DFT results

Within PBEsol, SnTiPb₂O₆ (Pmm2) (-1.5% biaxial strain parallel to (001)) is found to have a longest Ti bond length in the first coordination shell of 2.003 Å and a perpendicular strain ε⊥ along the (001) normal of 2.600 %.
Within PBEsol, TaTiO₄ (Cmmm) (-0.5% biaxial strain parallel to (100)) is found to have a longest Ti bond length in the first coordination shell of 1.993 Å and a perpendicular strain ε⊥ along the (100) normal of 0.177 %.
Ti₃HfO₈ (C222) was studied in PBEsol, where its longest Ti bond length in the first coordination shell equals 2.049 Å.
Within PBE, Ti₃NbO₈ (C222) is found to have a longest Ti bond length in the first coordination shell of 2.017 Å.
Within PBE, C54-TiSi₂ (uniaxial [100] strain of -0.75%) is found to have a longest Ti bond length in the first coordination shell of 2.789 Å and a mean lateral strain ε_lat of 0.112 %.
Within PBEsol, HfTiO4 (Pc) (-1.5% biaxial strain in the (010) plane) is found to have a longest Ti bond length in the first coordination shell of 2.156 Å and a perpendicular strain ε⊥ along the (010) normal of 1.567 %.
Within PBE, TiZrO₄ (Cmmm) (uniaxial [001] strain of +1.5%) is found to have a longest Ti bond length in the first coordination shell of 2.025 Å and a mean lateral strain ε_lat of -0.505 %.
TiSi (Cmmm) (+0.75% biaxial strain in the (001) plane) was studied in PBEsol, where its longest Ti bond length in the first coordination shell equals 2.796 Å and its perpendicular strain ε⊥ along the (001) normal equals -0.596 %.
Ti₃SrBa₂O₉ (Cmmm) (4 GPa) was studied in r2SCAN, where its longest Ti bond length in the first coordination shell equals 1.992 Å and its relative change in volume ΔV/V0 equals -2.070 %.
VTi₃Si₄ (Pm) (15 GPa) was studied in PBEsol, where its longest Ti bond length in the first coordination shell equals 2.657 Å and its relative change in volume ΔV/V0 equals -7.599 %.
Within r2SCAN, NbTiCN (Cm) (-1.5% biaxial strain parallel to (001)) is found to have a longest Ti bond length in the first coordination shell of 2.189 Å and a perpendicular strain ε⊥ along the (001) normal of 1.014 %.
Within PBEsol, NiTi₂HfSi₄ (Pm) (20 GPa) (remark: doubtful) is found to have a longest Ti bond length in the first coordination shell of 2.763 Å.